{"compound": "Al", "space_group": "Fm3̄m", "system": "monocrystalline with (110) top facet, current flow along [11̄0], zero surface specularity", "method": "r²SCAN + a Boltzmann size-effect model", "electrical resistivity as a 5 nm thin film at 295 K [micro-ohm cm]": 5.09, "electrical resistivity as a 10 nm thin film at 295 K [micro-ohm cm]": 3.74, "electrical resistivity as a 20 nm thin film at 295 K [micro-ohm cm]": 2.98}
{"compound": "Cu₂As", "space_group": "P4/nmm", "system": "monocrystalline with (001) top facet, current flow along [100], zero surface specularity", "method": "r²SCAN + a Boltzmann size-effect model", "remark": "not checked against measurements; its bulk resistivity comes from a calculation that missed its lab check", "electrical resistivity as a 5 nm thin film at 295 K [micro-ohm cm]": 18.8, "electrical resistivity as a 10 nm thin film at 295 K [micro-ohm cm]": 15.6, "electrical resistivity as a 20 nm thin film at 295 K [micro-ohm cm]": 13.8}
{"compound": "AlScAg₂", "space_group": "Fm3̄m", "system": "monocrystalline with (111) top facet, current flow along [101̄], zero surface specularity", "method": "r²SCAN + a Boltzmann size-effect model", "remark": "not checked against measurements; its bulk resistivity comes from a calculation that missed its lab check", "electrical resistivity as a 5 nm thin film at 295 K [micro-ohm cm]": 36.0, "electrical resistivity as a 10 nm thin film at 295 K [micro-ohm cm]": 26.4, "electrical resistivity as a 20 nm thin film at 295 K [micro-ohm cm]": 21.5}
{"compound": "orthorhombic Ni₂Si", "system": "Fuchs–Sondheimer p = 0, no grain-boundary scattering, averaged over orientations", "method": "RPBE + a Boltzmann size-effect model", "remark": "not checked against measurements; its bulk resistivity comes from a calculation that missed its lab check", "electrical resistivity as a 5 nm thin film at 295 K [micro-ohm cm]": 33.7, "electrical resistivity as a 10 nm thin film at 295 K [micro-ohm cm]": 27.4, "electrical resistivity as a 20 nm thin film at 295 K [micro-ohm cm]": 24.1, "electrical resistivity as a 50 nm thin film at 295 K [micro-ohm cm]": 22.2}